First-principles data

crystal  case  functional  remark  result
amorphous In-Ga-O with In:Ga = 3:1  O atom (bonded to 3 In; to 4 In without the defect; 1.92 Å from the defect) at interstitial H (charge -1; as a hydroxyl; nearest metals In at 2.6 Å, In at 2.6 Å, In at 2.6 Å, In at 2.8 Å and In at 3.1 Å)  r2SCAN  such values missed their lab check; a learned potential made the glass; it may ionize in a larger cell; metals trap two of the electrons, and in HSE06 such forms are almost never as stable as charge +1; includes a lasting rearrangement of the glass; the sign means little, as η is near 1  quadrupole coupling C_Q of ¹⁷O -3.30 MHz; field-gradient asymmetry η 0.96
amorphous InGaZnO4 of low density (5.53 g/cm³)  O atom (bonded to 1 In, 1 Ga and 1 Zn; to 1 In, 1 Ga and 2 Zn without the defect; 2.83 Å from the defect) at an O vacancy holding one H (charge +1; as H on metal; the missing O was bonded to 1 In and 2 Zn; nearest metals Zn at 1.5 Å, Zn at 1.6 Å, In at 2.5 Å, Ga at 2.9 Å and Zn at 3.4 Å)  HSE06 on r2SCAN geometries  such values missed their lab check; a learned potential made the glass; the sign means little, as η is near 1  quadrupole coupling C_Q of ¹⁷O 3.43 MHz
amorphous In-Ga-Zn oxide (In:Ga:Zn = 1:2:1)  O atom (bonded to 2 In and 1 Ga; 3.03 Å from the defect) at interstitial H (charge +1; as a hydroxyl; nearest metals Ga at 2.5 Å, In at 2.7 Å, Zn at 2.7 Å, In at 2.9 Å and Ga at 2.9 Å)  HSE06 on r2SCAN geometries  such values missed their lab check; a learned potential made the glass  quadrupole coupling C_Q of ¹⁷O 3.90 MHz
amorphous In-Ga-Zn oxide (In:Ga:Zn = 2:1:1)  O atom (bonded to 1 In and 2 Ga at 1.83 to 2.27 Å), defect-free, quenched sample 5  r2SCAN with semicore states  such values missed their lab check; a learned potential made the glass  quadrupole coupling C_Q of ¹⁷O 4.14 MHz
a-In–Ga–Zn–O with cation ratio In:Ga:Zn = 3:1:1  O atom (bonded to 4 In; 3.12 Å from the defect) at interstitial H (charge -1; as a hydroxyl; nearest metals In at 2.5 Å, Zn at 2.7 Å, In at 2.7 Å, In at 2.8 Å and Zn at 3.1 Å)  LAK on r2SCAN geometries  such values missed their lab check; a learned potential made the glass; it may ionize in a larger cell; metals trap two of the electrons, and in HSE06 such forms are almost never as stable as charge +1  quadrupole coupling C_Q of ¹⁷O 2.88 MHz
a-In–Ga–Zn–O with cation ratio In:Ga:Zn = 5:1:6  O atom (bonded to 1 In and 3 Zn; 3.71 Å from the defect) at interstitial H (charge +1; as a hydroxyl; nearest metals In at 2.5 Å, In at 2.7 Å, In at 2.7 Å, Zn at 2.8 Å and Zn at 3.0 Å)  LAK on r2SCAN geometries  such values missed their lab check; a learned potential made the glass  quadrupole coupling C_Q of ¹⁷O -1.67 MHz
amorphous In-Zn-O with In:Zn = 2:1  O atom (bonded to 2 In and 1 Zn; 2.47 Å from the defect) at interstitial H (charge -1; as H on metal; nearest metals Zn at 1.7 Å, In at 1.8 Å, Zn at 3.0 Å, In at 3.2 Å and In at 3.3 Å)  HSE06 on r2SCAN geometries  such values missed their lab check; a learned potential made the glass; usually not the lowest form at this charge  quadrupole coupling C_Q of ¹⁷O 3.60 MHz
a-In–Ga–Zn–O with cation ratio In:Ga:Zn = 2:1:3  O atom (bonded to 2 In and 2 Zn; 1.81 Å from the defect) at interstitial H (charge +1; as a hydroxyl; nearest metals Zn at 2.3 Å, In at 2.3 Å, Zn at 2.4 Å, Ga at 2.7 Å and Zn at 3.0 Å)  HSE06 on r2SCAN geometries  such values missed their lab check; a learned potential made the glass  quadrupole coupling C_Q of ¹⁷O 2.50 MHz
amorphous In-Ga-Zn oxide (In:Ga:Zn = 1:3:6)  O atom (bonded to 1 In, 1 Ga and 2 Zn; 2.31 Å from the defect) at an O vacancy (charge +2; the missing O was bonded to 2 In, 1 Ga and 1 Zn; nearest metals In at 2.0 Å, Zn at 2.2 Å, Ga at 2.3 Å, In at 2.7 Å and Zn at 3.3 Å)  LAK on r2SCAN geometries  such values missed their lab check; a learned potential made the glass; includes a lasting rearrangement of the glass  quadrupole coupling C_Q of ¹⁷O -1.50 MHz
amorphous Ga-Zn-O with Ga:Zn = 1:1  O atom (bonded to 2 Ga and 2 Zn; 2.64 Å from the defect) at an O vacancy (charge +2; the missing O was bonded to 1 Ga and 3 Zn; nearest metals Ga at 2.5 Å, Zn at 2.6 Å, Zn at 2.7 Å, Zn at 2.8 Å and Ga at 3.6 Å)  HSE06 on r2SCAN geometries  such values missed their lab check; a learned potential made the glass; includes a lasting rearrangement of the glass  quadrupole coupling C_Q of ¹⁷O -4.74 MHz
a-In–Ga–Zn–O with cation ratio In:Ga:Zn = 1:1:4  O atom (bonded to 1 In, 1 Ga and 1 Zn at 1.80 to 2.10 Å), melt-quench model no. 3, without defects  r2SCAN  such values missed their lab check; a learned potential made the glass  quadrupole coupling C_Q of ¹⁷O 5.19 MHz; field-gradient asymmetry η 0.42
a-In–Ga–Zn–O with cation ratio In:Ga:Zn = 2:3:1  O atom (neighbours Ga at 1.85 Å (which has 4 O), Ga at 1.86 Å (4 O), In at 2.13 Å (5 O); 3.92 Å from the defect) at an O vacancy (charge 0; the missing O was bonded to 1 In and 3 Ga; nearest metals In at 1.8 Å, Ga at 2.0 Å, Ga at 2.3 Å, Ga at 2.3 Å and Zn at 3.5 Å)  r2SCAN  such values missed their lab check; a learned potential made the glass  quadrupole coupling C_Q of ¹⁷O 5.63 MHz; field-gradient asymmetry η 0.40
amorphous In-Ga-Zn oxide (In:Ga:Zn = 3:2:1)  O atom (bonded to 1 In, 2 Ga and 1 Zn; 3.70 Å from the defect) at an O vacancy holding one H (charge -1; as H on metal; the missing O was bonded to 2 In and 1 Zn; nearest metals In at 2.0 Å, Zn at 2.3 Å, In at 2.5 Å, Ga at 2.8 Å and Ga at 3.4 Å)  LAK on r2SCAN geometries  such values missed their lab check; a learned potential made the glass; it may ionize in a larger cell; metals trap two of the electrons, and in HSE06 such forms are almost never as stable as charge +1  quadrupole coupling C_Q of ¹⁷O 3.14 MHz
a-In–Ga–Zn–O with cation ratio In:Ga:Zn = 3:1:2  O atom (bonded to 2 In and 2 Zn at 2.01 to 2.19 Å), melt-quench model no. 6, without defects  r2SCAN  such values missed their lab check; a learned potential made the glass  quadrupole coupling C_Q of ¹⁷O 2.41 MHz; field-gradient asymmetry η 0.82
amorphous In-Zn oxide (In:Zn = 1:2)  O atom (bonded to 1 In and 3 Zn; 2.55 Å from the defect) at an O vacancy holding two H (charge +2; as one H on metal and a hydroxyl; the missing O was bonded to 2 In and 2 Zn; nearest metals Zn at 1.9 Å, In at 2.0 Å, In at 2.3 Å, Zn at 3.0 Å and Zn at 3.5 Å)  r2SCAN  such values missed their lab check; a learned potential made the glass; the sign means little, as η is near 1  quadrupole coupling C_Q of ¹⁷O -2.18 MHz; field-gradient asymmetry η 0.92
amorphous Ga2O3  O atom (bonded to 3 Ga; 3.22 Å from the defect) at an O vacancy holding two H (charge +2; as one H on metal and a hydroxyl; the missing O was bonded to 3 Ga; nearest metals Ga at 1.8 Å, Ga at 1.9 Å, Ga at 2.2 Å, Ga at 2.8 Å and Ga at 2.9 Å)  r2SCAN  such values missed their lab check; a learned potential made the glass  quadrupole coupling C_Q of ¹⁷O 5.13 MHz; field-gradient asymmetry η 0.39
amorphous In-Zn-O with In:Zn = 1:1  O atom (bonded to 2 In and 1 Zn; 2.46 Å from the defect) at interstitial H (charge +1; as a hydroxyl; nearest metals Zn at 2.3 Å, Zn at 2.5 Å, In at 2.7 Å, Zn at 2.7 Å and In at 2.9 Å)  LAK on r2SCAN geometries  such values missed their lab check; a learned potential made the glass; includes a lasting rearrangement of the glass  quadrupole coupling C_Q of ¹⁷O 4.90 MHz
a-In–Ga–Zn–O with cation ratio In:Ga:Zn = 1:3:2  O atom (bonded to 1 In, 1 Ga and 1 Zn at 1.84 to 2.05 Å), melt-quench model no. 5, without defects  r2SCAN with semicore states  such values missed their lab check; a learned potential made the glass; the sign means little, as η is near 1  quadrupole coupling C_Q of ¹⁷O 4.63 MHz
amorphous In-Ga-Zn oxide (In:Ga:Zn = 2:1:2)  O atom (bonded to 2 In and 1 Ga; 2.77 Å from the defect) at interstitial H (charge -1; as a hydroxyl; nearest metals In at 2.6 Å, In at 2.6 Å, Zn at 2.7 Å, Zn at 2.8 Å and Zn at 3.0 Å)  r2SCAN  such values missed their lab check; a learned potential made the glass; it may ionize in a larger cell; metals trap two of the electrons, and in HSE06 such forms are almost never as stable as charge +1; includes a lasting rearrangement of the glass  quadrupole coupling C_Q of ¹⁷O 5.88 MHz; field-gradient asymmetry η 0.11
a-In–Ga–Zn–O with cation ratio In:Ga:Zn = 4:2:3  O atom (bonded to 2 In and 2 Zn; 3.13 Å from the defect) at an O vacancy (charge 0; the missing O was bonded to 1 In, 1 Ga and 1 Zn; nearest metals Ga at 1.6 Å, Zn at 1.7 Å, In at 2.3 Å, In at 3.0 Å and Zn at 3.1 Å)  r2SCAN  such values missed their lab check; a learned potential made the glass  quadrupole coupling C_Q of ¹⁷O -2.91 MHz; field-gradient asymmetry η 0.54
amorphous In2O3  O atom (bonded to 4 In; 2.78 Å from the defect) at interstitial H (charge -1; as H on metal; nearest metals In at 1.8 Å, In at 2.2 Å, In at 2.8 Å, In at 3.4 Å and In at 3.5 Å)  r2SCAN  such values missed their lab check; a learned potential made the glass; usually not the lowest form at this charge  quadrupole coupling C_Q of ¹⁷O -1.99 MHz; field-gradient asymmetry η 0.76
amorphous Ga-Zn-O with Ga:Zn = 5:1  O atom (bonded to 4 Ga; 3.04 Å from the defect) at interstitial H (charge -1; as H on metal; nearest metals Ga at 1.5 Å, Ga at 2.0 Å, Ga at 3.2 Å, Zn at 3.3 Å and Ga at 3.6 Å)  LAK on r2SCAN geometries  such values missed their lab check; a learned potential made the glass; usually not the lowest form at this charge; includes a lasting rearrangement of the glass  quadrupole coupling C_Q of ¹⁷O 2.85 MHz
a-In–Ga–Zn–O with cation ratio In:Ga:Zn = 2:2:1  O atom (bonded to 1 In, 1 Ga and 1 Zn; 3.15 Å from the defect) at interstitial H (charge -1; as H on metal; nearest metals Ga at 1.6 Å, In at 1.9 Å, Ga at 2.7 Å, Zn at 3.1 Å and Ga at 3.2 Å)  r2SCAN  such values missed their lab check; a learned potential made the glass; usually not the lowest form at this charge  quadrupole coupling C_Q of ¹⁷O 4.46 MHz; field-gradient asymmetry η 0.33
amorphous In-Ga-O with In:Ga = 1:2  O atom (bonded to 2 In and 2 Ga; 2.76 Å from the defect) at interstitial H (charge -1; as H on metal; nearest metals In at 1.9 Å, In at 1.9 Å, Ga at 2.7 Å, Ga at 2.8 Å and Ga at 3.3 Å)  HSE06 on r2SCAN geometries  such values missed their lab check; a learned potential made the glass; usually not the lowest form at this charge  quadrupole coupling C_Q of ¹⁷O 3.55 MHz
a-In–Ga–Zn–O with cation ratio In:Ga:Zn = 5:1:3  O atom (bonded to 3 In and 1 Zn; 3.34 Å from the defect) at an O vacancy (charge +2; the missing O was bonded to 3 In and 1 Zn; nearest metals In at 2.3 Å, In at 2.7 Å, Zn at 2.7 Å, In at 2.8 Å and In at 3.4 Å)  HSE06 on r2SCAN geometries  such values missed their lab check; a learned potential made the glass; includes a lasting rearrangement of the glass  quadrupole coupling C_Q of ¹⁷O -2.90 MHz